DFT results

r²SCAN, for the best-conducting or the mean polarisation run on MgHg2 [P6222] finished: lowest plasmon resonance energy (max-conductivity or avg. polarization) = 8.18 eV
r²SCAN, for the best-conducting or the mean polarisation run on Sc6N5 [C2/m] (remark: above a zero of ε1 at 1.30 eV that is too damped to count) finished: lowest plasmon resonance energy (max-conductivity or avg. polarization) = 13.27 eV
r²SCAN, for the best-conducting or the mean polarisation run on CsNdCuTe3 [P21/m] (remark: above a zero of ε1 at 1.21 eV that is too damped to count) finished: lowest plasmon resonance energy (max-conductivity or avg. polarization) = 11.28 eV
r²SCAN, for the best-conducting or the mean polarisation run on Mg3TiWN5 [Cm] finished: lowest plasmon resonance energy (max-conductivity or avg. polarization) = 1.57 eV
r²SCAN, for the best-conducting or the mean polarisation run on D022 HfAl3 (remark: above a zero of ε1 at 1.10 eV that is too damped to count) finished: lowest plasmon resonance energy (max-conductivity or avg. polarization) = 16.67 eV
r²SCAN, for the best-conducting or the mean polarisation run on Rb7Na6Cu30Au14 [P4/mmm], wavelength: 633, thickness: 10 finished: lowest plasmon resonance energy (max-conductivity or avg. polarization) = 1.62 eV
PBEsol, for the best-conducting or the mean polarisation run on Ca5Sm2Rh [C2/m], wavelength: 633, thickness: 10 finished: lowest plasmon resonance energy (max-conductivity or avg. polarization) = 9.61 eV
r²SCAN, for the best-conducting or the mean polarisation run on TiW6Re3 [P4/nmm] (remark: above a zero of ε1 at 0.39 eV that is too damped to count) finished: lowest plasmon resonance energy (max-conductivity or avg. polarization) = 16.09 eV
r²SCAN+rVV10, for the best-conducting or the mean polarisation run on Mg4Ni4GeSb3 [P-43m] finished: lowest plasmon resonance energy (max-conductivity or avg. polarization) = 2.34 eV
PBEsol, for the best-conducting or the mean polarisation run on Ca6Ta7N14 [R-3], wavelength: 555, thickness: 200 finished: lowest plasmon resonance energy (max-conductivity or avg. polarization) = 1.63 eV
PBEsol, for the best-conducting or the mean polarisation run on K2Cd17 [R-3m], wavelength: 633, thickness: 10 finished: lowest plasmon resonance energy (max-conductivity or avg. polarization) = 7.75 eV
r²SCAN, for the best-conducting or the mean polarisation run on Li3Sc2Al15 [R-3m] finished: lowest plasmon resonance energy (max-conductivity or avg. polarization) = 15.22 eV
r²SCAN, for the best-conducting or the mean polarisation run on LaAl3Si4 [P-4m2] finished: lowest plasmon resonance energy (max-conductivity or avg. polarization) = 15.21 eV
r²SCAN, for the best-conducting or the mean polarisation run on BaY3Te4 [R-3m] (remark: above a zero of ε1 at 1.91 eV that is too damped to count) finished: lowest plasmon resonance energy (max-conductivity or avg. polarization) = 14.29 eV
r²SCAN+rVV10, for the best-conducting or the mean polarisation run on rock-salt YTe (remark: above a zero of ε1 at 2.34 eV that is too damped to count) finished: lowest plasmon resonance energy (max-conductivity or avg. polarization) = 16.10 eV
r²SCAN, for the best-conducting or the mean polarisation run on Sr2Nd4Y2Bi4O6Te [I4mm] finished: lowest plasmon resonance energy (max-conductivity or avg. polarization) = 2.08 eV